DFT results

Q: What does r2SCAN shifted to the HSE06 gap give for YScS₃ (Pnma)?
A: The long-wavelength refractive index is 2.59, the high-frequency dielectric constant ε∞ is 6.71, the index of refraction n for 589 nm light is 2.78, the optical birefringence (λ → ∞) is 0.062, the Δn at 589 nm is 0.080 and the Abbe number is 10.

Task: estimate the r2SCAN result for Na₂NpO₃ (C2/m).
Answer: magnitude of the spin contribution to the neptunium magnetic moment in the presence of SOC 2.46 μ_B

Task: estimate the r2SCAN result for Zr₂V₂SnSi (P4mm).
Answer: avg. Bader vol. (Zr) 16.3 Å^3, avg. Bader vol. (V) 13.3 Å^3, avg. Bader vol. (Sn) 27.0 Å^3 and avg. Bader vol. (Si) 22.6 Å^3

Q: What does r2SCAN give for La₂Pd₂AsPO₂ (P4mm)?
A: The dNN(Pd–P) is 2.38 Å, the dNN(La–O) is 2.40 Å and the dNN(Pd–As) is 2.50 Å.

Task: estimate the r2SCAN result for C₁₂H₂₈BrN (I-4).
Answer: r2SCAN band gap before spin-orbit correction 4.77 eV

Task: estimate the HSE06 result for CaIr₄As₁₂ (Im-3).
Answer: calculated band-gap energy 0.00 eV

Q: What does r2SCAN give for Ag₂MgP₂S₆ (C2/c)?
A: The in-plane electron effective mass is 0.25 m0, the density-of-states mass of conduction electrons is 0.91 m0, the effective DOS Nc (T = 300 K) is 2.2e+19 cm^-3, the energy difference between the first and second conduction bands is 0.00 eV, the mh is 1.4 m0 and the in-plane hole effective mass is 1.0 m0.

Task: estimate the r2SCAN result for BaAs₂O₆ (P6₃/mcm).
Answer: cell volume per atom 13.5 Å^3/atom

Task: estimate the r2SCAN result for AlB2-type yttrium diboride.
Answer: modulus of elasticity in shear 158 GPa, E-modulus 360 GPa, transverse contraction ratio 0.14, density ρ 5.04 g cm⁻³, bulk modulus (K) 167 GPa and universal anisotropy index (5G_V/GR + KV/KR − 6) 0.02
As measured, it has a density of 5.05 g/cm³ (AlB2 type, calculated from lattice parameters).

Task: estimate the r2SCAN+rVV10 result for CsCa₂Br₅ (Immm).
Answer: valence-band separation Ev1 − Ev2 0.08 eV

Q: What does r2SCAN give for Sc₄Ru₂ZnSn (R-3m)?
A: The Fermi-level density of states is 0.45 per eV per atom.

Task: estimate the r2SCAN+U result for Na₄FeO₃ (Cc).
Answer: C46 4.1 GPa